{"compound": "GdRu2Si2", "space_group": "I4/mmm", "method": "PBEsol", "resistivity at 300 K with current parallel to a [μΩ-cm]": 21, "resistivity ρ_c at T = 300 K [μΩ-cm]": 11}